First-principles data

At the DFT (PBE) level, Nb2SiTe4 (space group Pbam) shows a total magnetic moment per atom of 0.00 Bohr magnetons per atom.

At the DFT (r2SCAN) level, LaCrO4 (space group I41/amd) shows a total magnetic moment per atom of 0.00 Bohr magnetons per atom.